Q: What does TPSS give for SnSO (P213) (remark: doubtful)?
A: The 589 nm extinction coefficient is 0.529.

Q: What does DFT (r2SCAN) give for a neutral In interstitial in Ca2Pt3InAl4 (P-4m2) (30-atom cell, from the pure elements)?
A: The defect formation energy is 1.5 eV.

Task: estimate the BEEF-vdW result for a (101) slab of BaCo2N2 (~8 Å thick, indexed on the ordered crystal's axes).
Answer: workfunction 3.7 eV

Task: estimate the hybrid DFT (HSE06) result for MgZn2Al3Sb3Te3 (Cm).
Answer: V/N 30 A^3/atom

Q: What does hybrid DFT (HSE06) give for Sr3RuC4 (C2/m) (remark: doubtful: it includes the strain energy of another functional's geometry)?
A: The formation energy per atom is 0.0 eV atom⁻¹.

Q: What does DFT (LDA) give for a (0001) slab of Pt2Cu (thickness ~13 Å, Au replacing the outermost Pt atoms)?
A: The DOS near EF (about ±0.2 eV) is 0.568 states/eV per atom.

Q: What does HSE06+D3(BJ) give for a neutral Se vacancy (next to 6 Sc) in ScSbSeTe2 (C2/m) (30-atom cell, from the pure elements) (remark: doubtful: it includes the strain energy of another functional's geometry)?
A: The defect formation energy is 4.9 eV.

Q: What does BEEF-vdW give for a Zn_Al center (5-fold site) in Y3Ag3Al8 (C2/m) (1 of 16 replaced)?
A: The DOS near EF (about ±0.4 eV) is 0.329 states/eV per atom.

Q: What does GLLB-SC give for Ag2B2SSe3 (C2)?
A: The theoretical maximum bandgap in the neighbourhood of the Fermi energy is 2.743 eV and the theoretical E_LUMO − E_HOMO is 2.743 eV.

Q: What does r2SCAN+rVV10 give for a neutral Sc_i center in ScNiSi3 (Cmmm) (50-site supercell, all Δμ = 0 relative to the elemental phases)?
A: The defect formation energy is 1.2 eV.

Q: What does DFT-PBEsol give for a (001) slab of NiAu2 (thickness ~13 Å, Ag replacing the outermost Au atoms)?
A: The magnetic moment per atom is 0.1 μB per atom.

Task: estimate the DFT (r2SCAN) result for a neutral V_Cd center (site 3 of 4) in MgCd4HgTe6 (Cm) (36-atom supercell).
Answer: average outward relaxation of the first-neighbor shell around the defect -0.212 Å and greatest distance moved by any host atom 0.234 Å

Task: estimate the DFT-PBEsol result for a (001) slab of MoCo2 (t_film ≈ 8 Å, surface ∥ parent {0001}_hex, Al replacing the outermost Co).
Answer: magnetic moment per atom 0.1 μB per atom

Task: estimate the mBEEF result for BSi2P (I-42d).
Answer: hole conductivity effective mass (directional harmonic mean) 0.299 m_0

Task: estimate the DFT-PBEsol result for a Ru_Fe center in FePt2Cu (Pmmm) (1 of 8 replaced).
Answer: DOS near EF (about ±0.4 eV) 0.837 states/eV per atom, DOS spin polarization near EF -2.22 %, M_tot per cell 2.422 μ_B and largest on-site spin moment 3.181 μ_B

Q: What does DFT-PBEsol give for Hf2V3Fe (P63/mmc) (remark: without LO-TO splitting)?
A: The top zone-centre optical mode is 345 cm^-1.

Task: estimate the r2SCAN+D4+SOC result for a (100) slab of In3P2As (Pmn2_1) (6.3 Å thick film).
Answer: CBM depth below vacuum 4.5 eV

Task: estimate the hybrid DFT (HSE06) result for a (100) slab of V2PtSi2 (P4/mbm) (6.2 Å thick film).
Answer: DOS near EF (about ±0.2 eV) 0.344 states/eV per atom

Q: What does hybrid DFT (HSE06) give for an In_Si center (next to 4 Nb, 9 Si and 1 Ti) in TiNb2Si6 (C222) (1 of 24 replaced)?
A: The DOS near EF (about ±0.4 eV) is 0.223 states/eV per atom.

Q: What does DFT-PBEsol give for BaHfP2 (C2/m)?
A: The θD from elastic constants is 302.2 K.

Task: estimate the DFT-PBEsol result for a (101) slab of TiCo5Al4 (P4/mmm) (8.4 Å thick film).
Answer: DOS near EF (about ±0.2 eV) 0.709 states/eV per atom, DOS spin polarization near EF -0.63 % and largest on-site spin moment 1.245 μ_B

Task: estimate the rVV10 result for Ge3S2I2 (C2/m).
Answer: formation energy per atom -0.5 eV atom⁻¹

Task: estimate the hybrid DFT (HSE06) result for C substituting for N (next to 1 Mo and 5 Nb) in Nb3MoN4 (Amm2) (25% C).
Answer: DOS near EF (about ±0.4 eV) 0.084 states/eV per atom

Q: What does DFT (r2SCAN) give for a Pb_Sb center in Rh4Zn3Sb (I4/mmm) (1 of 4 replaced)?
A: The DOS near EF (about ±0.4 eV) is 0.254 states/eV per atom.

Q: What does DFT (r2SCAN) give for a neutral Al vacancy in Sr3ZrAl2O9 (P-3m1) (45-atom cell, from the pure elements)?
A: The defect formation energy is 14.7 eV.

Task: estimate the DFT (r2SCAN) result for Al5P2As2Sb (R3m).
Answer: lattice parameter a 4.025 Å and unit-cell parameter c 49.42 Å

Task: estimate the optPBE-vdW result for a neutral Ta_W center in Ta2WTiC4 (Cmmm) (32-site supercell, all Δμ = 0 relative to the elemental phases) (remark: doubtful: it includes the strain energy of another functional's geometry).
Answer: defect formation energy -1.5 eV

Q: What does MS0 give for the (100) surface of Ga3PAs2 (C2) (5.9 Å film)?
A: The CBM depth below vacuum is 4.8 eV.

Q: What does DFT-PBEsol give for barium nickelate (P6_3mc)?
A: The formation energy per atom is -1.8 eV atom⁻¹.

Q: What does hybrid DFT (HSE06) give for an Al_Si center (4-fold site) in La2Pd4AgSi3 (P-4m2) (1 of 12 replaced)?
A: The substitutional energy is -0.2 eV.

Q: What does hybrid DFT (HSE06) give for a (110) slab of SnGe2 (Imma) (H-passivated thin film, t = 4.0 Å)?
A: The CBM depth below vacuum is 2.4 eV.

Q: What does DFT-PBEsol give for a Pt_Ag center (14-fold site) in Sc4ZrAg3 (P4/mmm) (1 of 12 replaced)?
A: The DOS near EF (about ±0.4 eV) is 1.041 states/eV per atom.